rock-salt CdTe (space group Fm-3m), -1.5% biaxial strain in the (110) plane
functional: GGA-PBEsol
density of states N(E) averaged over approximately E_F ± 0.2 eV: 0.456 states/eV per atom
average Fermi velocity: 5.966 10⁵ m/s
strain energy: 3.596 meV/atom
average in-plane normal stress (+ tensile, − compressive): -1.336 GPa

Nb2PtCo3 (space group R-3m), +2% uniaxial strain along [1-100]
functional: WC
density of states N(E) averaged over approximately E_F ± 0.2 eV: 1.547 states/eV per atom